First-principles data

crystal; symmetry; case; functional; result
cubic Ga7AlAs8; F-43m; Ir-for-Ga substitution, alloy with ordered site occupancy, 4a crystallographic site with 4 adjacent arsenic atoms, 2.46 Å away on average; hybrid DFT (HSE06); zero-phonon energy for electron capture at a centre of charge +1 0.83 eV
cubic boron nitride; -; Rh-for-B substitution; hybrid DFT (HSE06); "zero-phonon energy for hole capture at a centre of charge -1 3.34 eV; reorganization energy for hole capture by the q = -1 defect 0.38 eV; average phonon energy for hole capture in charge state -1 151 meV; lower-bound estimate of the Huang–Rhys parameter S for hole trapping in charge state -1 2.5; crossing-point barrier for nonradiative multiphonon hole capture by the center in charge state -1 5.74 eV; peak emission energy Eem for hole capture at charge -1 (if radiative) 2.96 eV"